DFT results

*TiF₃ → *TiF₂ + *F on Al₃Ti(110) (Al-terminated) / rev-vdW-DF2 / Ti-F distance in the transition state (breaking bond): 3.12 Å / magnitude of the transition state's imaginary frequency (rigid slab): 148 cm-1 / net Bader charge on the adsorbate in the transition state: -1.63 e / zero-point correction to the forward barrier: -0.02 eV
loss of one F atom from adsorbed Ti(NH)F₂ to the N/Ti-terminated TiN(100) surface, leaving Ti(NH)F* and F* / rev-vdW-DF2 / Ti-F distance in the transition state (breaking bond): 3.50 Å / magnitude of the transition state's imaginary frequency (rigid slab): 13 cm-1 / net Bader charge on the adsorbate in the transition state: -0.51 e / zero-point correction to the forward barrier: -0.02 eV
formation of TiF₂* and an adsorbed fluorine atom from TiF₃* on silicon-terminated C49-type TiSi₂(021) (Miller indices for a < c < b) / rev-vdW-DF2 (remark: the surface itself rearranges) / Ti-F distance in the transition state (breaking bond): 3.04 Å / magnitude of the transition state's imaginary frequency (rigid slab): 71 cm-1 / net Bader charge on the adsorbate in the transition state: -0.61 e / zero-point correction to the forward barrier: -0.02 eV
the reaction Al(N(CH3)2)3* + TiF4* → Al(N(CH3)2)3F* + TiF3* on Al-terminated γ-TiAl(110) / rev-vdW-DF2 / Ti-F distance in the transition state (breaking bond): 3.00 Å / Al-F distance in the transition state (forming bond): 2.08 Å / magnitude of the transition state's imaginary frequency (rigid slab): 95 cm-1 / net Bader charge on the adsorbate in the transition state: -2.83 e / zero-point correction to the forward barrier: -0.02 eV